Task: estimate the ωB97M-V//ωB97X-D3(BJ) result for the product complex for the gas-phase ligand-exchange reaction InF3 + AlH(CH3)2 → InHF2 + Al(CH3)2F (multiplicity = 1) (remark: not checked against measurements).
Answer: enthalpy at 298 K relative to the separated reactants -374.9 kJ/mol

Task: estimate the HSE06 result for the Ge_Si–N_Si center in diamond cubic silicon (charge 0, spin 1/2, about C3v symmetry, nucleus: Si with 4 Si at 2.35 to 2.36 Å, 5.86 Å from the atom with the most spin, mean of 3 alike) (remark: sensitive to the k-mesh).
Answer: net spin on the atom (in its Voronoi cell) 0.019 electrons, net s spin on the atom (in its PAW sphere) 0.002 electrons and net p spin on the atom (in its PAW sphere) 0.006 electrons

Q: What does PBEsol on HSE06 geometries give for C on Si's site next to Sn on Si's site in alpha-quartz SiO2 (space group P3221) (charge +1, spin 1/2, about C1 symmetry, nucleus: Si with 4 O at 1.61 to 1.62 Å, 3.44 Å from the atom with the most spin) (remark: the isotropic part lacks core polarization)?
A: The isotropic ²⁹Si hyperfine coupling a is 3.03 MHz and the axial ²⁹Si hyperfine coupling b (A∥ = a + 2b) is -0.65 MHz.

Task: estimate the PBEsol + Boltzmann transport with a constant mean free path result for B2 HfRu (space group Pm-3m) (r2SCAN structure) (remark: the same calculation in r2SCAN missed its lab check).
Answer: apparent carrier density from the size of the mean Hall coefficient at 295 K 2.78 ×10²² cm⁻³ and Hall mobility at 295 K per nm of mean free path 1.04 cm²/(V s)